When the reaction SiI2CH3* → CH3* + SiI2* on Si-terminated tetragonal MoSi2(112) is calculated with rev-vdW-DF2 (remark: not checked against measurements; a pose with a barely broken bond is lower), the reaction energy with each species adsorbed separately is -0.25 eV.
We ran ωB97M-V/SMD//B3LYP-D4 on the cleavage of the Hf–O bond by H2O2 (O–O bond retained) in water for the Hf(OH)2F-OHf(OH)3 cluster model of HfO2 (3 further explicit waters, etchant at 1 mol/L, a path on which the metal first binds the new group) (remark: this method missed its lab check; includes the metal's uptake of water; the metal may hold too few waters; forms with a further bridge, which can be much lower, were left out) and found that its electronic energy of the fourth transition state relative to the separated reactants (Hf-O forms and H transfer) is -130.4 kJ/mol, its electronic energy of the fourth intermediate relative to the separated reactants (with the bond whole and a new group other than water on the metal) is -134.7 kJ/mol, its electronic energy of the 5th TS (Hf-O bond breaks) minus the sum of the electronic energies of the isolated reactants is -124.5 kJ/mol and its electronic energy of the post-reaction complex with respect to the separated reactants is -135.1 kJ/mol.
We ran LAK on r2SCAN geometries on an In atom (neighbours O at 2.07, 2.12, 2.20, 2.25, 2.39 and 2.57 Å; nearest metal Zn at 3.11 Å; 3.91 Å from the defect) at an O vacancy holding two H (charge +1; as two H on metals; the missing O was bonded to 2 In and 2 Zn; nearest metals Zn at 2.0 Å, In at 2.0 Å, Zn at 2.2 Å, In at 2.9 Å and Ga at 3.0 Å) in amorphous oxide with a metal composition of In:Ga:Zn = 1:1:4 (remark: a learned potential made the glass; the structure isn't a minimum in HSE06; the isotropic part lacks core polarization; this form is never the stable one in HSE06) and found that its isotropic part of the ¹¹⁵In hyperfine tensor is -42.2 MHz, its principal ¹¹⁵In hyperfine coupling constant of least magnitude is -40.9 MHz, its middle eigenvalue of the In-115 hyperfine matrix (ordered by magnitude) is -42.4 MHz and its largest-magnitude eigenvalue of the In-115 hyperfine matrix is -43.3 MHz.
We ran HSE06-D3//r2SCAN+rVV10 on BuOH adsorbed on bare Cu2O(111) (coverage 0.81 per nm², intact) and found that its adsorption energy E_ads (negative = exothermic) is -1.61 eV.
We ran rev-vdW-DF2//r2SCAN+rVV10 on the etch step (*Ge)(*GeF)(*Si)SiF + HF(g) → (*Ge)(*GeF)SiF2 + *SiH (HF breaking the Si-Si back bond) on (2×1)-reconstructed Si0.5Ge0.5(100) surface with each dimer atom terminated by one fluorine atom (at the Si that starts bonded to F at 1.59, Si at 2.35, Ge at 2.39 and Ge at 2.47 Å, whose 2.35 Å bond breaks, 1.22 nm² cell) (remark: r2SCAN+rVV10 missed its lab check on barriers; one random arrangement of the alloy) and found that its activation energy Ea with respect to the adsorbed reactant state is 1.60 eV, its energy of the transition state with respect to the infinitely separated reactants is 1.08 eV and its Ea (reverse) is 1.86 eV.
We ran RPBE on rescaled r2SCAN geometries on titanium nitride (TiN) (space group Fm-3m) (remark: not checked against measurements) and found that its bulk ballistic G/A along [1-21] (T = 300 K) is 1.26 ×10¹⁵ S/m².
We ran PW6B95-D3(BJ)//ωB97X-D3(BJ) on the reactant complex of the gas-phase ligand exchange Ir(CH2CHCHCH2)Cp + AlH3 → IrH(CH2CHCHCH2) + AlH2Cp (singlet) (remark: not checked against measurements) and found that its H − H(separated reactants) at 298 K is -89.3 kJ/mol.
We ran DD-r2SCAN on a H–vacancy defect pair (H_i–V_O) in IGZO (InGaZnO4) (space group P2/m) (with its cations ordered, on the O site with 3 In + 1 Zn neighbours at a mean 2.12 Å, net spin 1 μB at charge +2 and 0 μB at charge +1, in a metastable form at charge +1) (remark: one charge is never the lowest (negative U); the pair isn't bound at some charges) and found that its mass-weighted lattice relaxation ΔQ between the +2 and +1 charge states is 7.01 amu^½ Å and its max. atomic displacement, +2/+1 is 0.77 angstrom.
When the elementary step SiH4* + * → SiH3* + H* on Mo3Si(110) with Si termination is calculated with harmonic transition-state theory on rev-vdW-DF2 (remark: this method missed its lab check on barriers), the log₁₀ of the forward rate constant kf (s⁻¹) at 200 °C is 11.7, the log₁₀ of the forward rate constant kf (s⁻¹) at 300 °C is 12.0, the log₁₀ of the forward rate constant kf (s⁻¹) at 400 °C is 12.2, the log10(k_rev/s⁻¹) at 300 °C, per site at unit coverages is 12.6 and the log₁₀ of the surface reaction probability per collision from the gas phase at 300 °C is 0.0.
We ran rev-vdW-DF2 on an adsorbed Si atom on NiAl(110) with mixed Al–Ni termination (1.4 Si atoms/nm², most stable site) and found that its smallest of the three silicon vibration frequencies in the rigid-lattice approximation is 145 cm-1, its second lowest of the three Si normal-mode frequencies in a rigid host is 192 cm-1 and its Si local vibrational mode (LVM) frequency, highest of three, host frozen is 272 cm-1.
We ran ωB97M-V//ωB97X-D3(BJ) on gaseous Ga(CH2tBu)Cl (name: chloro(neopentyl)gallium) (remark: not checked against measurements) and found that its AIE is 6.55 eV.
When the etch step (*O)2SiCl2 + HF(g) → (*O)SiCl2F + *OH (HF breaking the Si-O back bond; once the site has reacted with 1 HCl) on α-cristobalite SiO2(101) with 4.9 single silanols per nm² (1.63 nm² cell) is calculated with HSE06-D3(BJ)//r2SCAN+rVV10, the calculated HOMO–LUMO gap of the thin slab before the step, including surface states is 7.56 eV, the energy of the highest occupied state of the initial slab, referenced to vacuum is -8.98 eV, the slab LUMO energy vs. vacuum before the reaction step is -1.42 eV, the calculated energy gap Eg of the thin slab with its surface states at the transition state is 7.40 eV and the calculated bandgap of the thin slab with surface states in the adsorbed-product configuration is 7.58 eV.
When 3C-SiC (F-43m) with N on 1.56% of the C sites (7.6×10²⁰ cm⁻³) (periodic array of neutral dopants, at the undoped r2SCAN lattice, no spin-orbit coupling) is calculated with HSE06 on r2SCAN geometries (remark: not checked against measurements), the doping-induced energy shift of the bottom level of the split CB edge manifold is -0.150 eV, the spectral weight of the lowest CBM-derived level is 33 %, the ΔE of the second-lowest split CBM level (doped minus undoped) is -0.026 eV and the spectral weight of the first excited sublevel of the split conduction band minimum (CBM) is 67 %.
We ran LAK on Pt5AgP (space group P4/mmm) (r2SCAN structure) (remark: the lattice has imaginary phonons at 295 K in one or more functionals) and found that its product of bulk resistivity and electron mean free path for current along a, with constant mean free path is 9.37 ×10⁻¹⁶ Ω m², its resistivity–mean free path product for transport along c, constant-λ approximation is 8.97 ×10⁻¹⁶ Ω m² and its ρ0λ from the directionally averaged conductivity in the constant-mean-free-path approximation is 9.23 ×10⁻¹⁶ Ω m².
When aniline adsorbed on bare Cu(110) (1.08 nm² cell, gas at 10 Pa) is calculated with transition-state theory on optB88-vdW//r2SCAN+rVV10 (remark: not checked against measurements), the log10 of the equilibrium fractional coverage by the intact molecule at 250 °C, ignoring reactions is -2.5.
When a surface Al atom (bonded to 5 O; 2.4 Å below the adsorbate-free surface's top heavy atom) beside reacted AlMe2Cl (split into C2H6Al (on Al and O) and Cl (on Al)) on bare a-Al2O3 surface (coverage 0.90 per nm²) is calculated with r2SCAN ΔSCF on r2SCAN+rVV10 geometries (remark: its lab check passed, but had no case like this; one small patch, and a learned potential made the glass; its calibration, in a metal, may not carry over; other products may be lower), the Al 2p3/2 binding energy (referenced to the vacuum level of the adsorbate-free surface, calibrated to one measured line) is 80.06 eV.
When a P–B defect pair (P_Si–B_Si) in β-silicon nitride (space group P63/m) (charge +1, spin 1/2, about C1 symmetry, nucleus: P with 4 N at 1.65 to 1.67 Å, part of the defect, 4.1 Å from the atom with the most spin) is calculated with r2SCAN on HSE06 geometries (remark: the isotropic part lacks core polarization), the isotropic ³¹P hyperfine coupling constant is -5.21 MHz and the b(³¹P) (A∥ = a + 2b) is 0.30 MHz.
We ran r2SCAN-D4/SMD//B3LYP-D4 on aqueous-phase scission of the germanium–silicon bond in GeF3-SiH3 (a molecular model for SiGe) by the F⁻ ion (3 further explicit waters, etchant at 1 mol/L, an alternative to the lowest path found, associative path) (remark: this method missed its lab check; rough, as a constrained structure stands in for a saddle; ωB97M-V's barriers for Ge and SiGe are far above those from measured etch rates) and found that its free energy of activation ΔG_act (25 °C, max. rise from reactants or any prior minimum) is 139.0 kJ/mol.
We ran HSE06 on ScNi4As2 (space group P42/mnm) (r2SCAN structure) and found that its product of bulk resistivity and electron mean free path for current along a, with constant mean free path is 20.0 ×10⁻¹⁶ Ω m², its resistivity–mean free path product for transport along c, constant-λ approximation is 10.3 ×10⁻¹⁶ Ω m² and its ρ0λ from the directionally averaged conductivity in the constant-mean-free-path approximation is 15.2 ×10⁻¹⁶ Ω m².
We ran RPBE//rev-vdW-DF2 on the reaction AlH3(N(CH3)3)* → AlH2(N(CH3)3)* + H* on Al-terminated θ-CuAl2(001) precovered with 21.9 Cu per nm² (1.46 nm² cell) (remark: the layer has a lower arrangement that the search missed; the barrier may be far too high, as the path may not begin at the reactant's lowest pose; the surface itself rearranges; counts from the reactant's rearranged layer; the top may be too high, as its layer is in a higher form than the reactant's; the layer is metastable) and found that its TS energy vs. gas-phase reactant is -0.46 eV and its transition-state energy relative to that on the clean surface, both referenced to the gas phase is -0.07 eV.
We ran r²SCAN on a C–B defect pair (C_i–B_Si) in 4H-silicon carbide (space group P63mc) (4H polytype, charge +1, Cs symmetry, local vibrational mode: the 3rd highest of 5) and found that its fractional contribution of the defect's boron atom to the kinetic energy of the mode is 0.50, its mode KE fraction on one C at 1.57 Å from defect B (higher of 2 values) is 0.23, its kinetic energy fraction of the mode localized on the smaller contributor of the 2 C neighbors at 1.57 Å from the defect B is 0.22 and its angle between the c axis and the displacement of the defect B atom is 90 deg.
We ran ωB97M-V//ωB97X-D3(BJ) on the gas-phase dissociation Hf(OiPr)2⁺ → Hf(OiPr) + OiPr⁺ (rearranged) (remark: not checked against measurements) and found that its D(0 K) is 4.67 eV.
We ran scalar-relativistic ωB97M-V on an isolated system of one neutral magnesium atom and one neutral iodine atom (lowest electronic state found, relative to the separate atoms) (remark: not checked against measurements) and found that its interatomic potential energy U(r) at r = 1.1 Å is 75.56 eV, its interatomic potential energy U(r) at r = 1.2 Å is 52.21 eV, its interatomic potential energy U(r) at r = 1.3 Å is 36.68 eV, its interatomic potential energy U(r) at r = 1.4 Å is 25.79 eV, its interatomic potential energy U(r) at r = 1.5 Å is 17.86 eV and its interatomic potential energy U(r) at r = 1.6 Å is 12.00 eV.
We ran PBE0-D3(BJ)/SMD//B3LYP-D4 with no outer waters on the aqueous conversion of [Co(C3H6NO2)(H2O)4]⁺ (octahedral, quartet, ligand bound by 1 amine N and 1 carboxyl O) to [Co(C3H6NO2)(H2O)5]⁺ (octahedral, quartet, ligand bound by 1 amine N) (balanced by liquid water; ligand, in any protonation state: L-alaninate) (remark: not checked against measurements) and found that its standard free energy change ΔG° at 25 °C is 36.9 kJ/mol.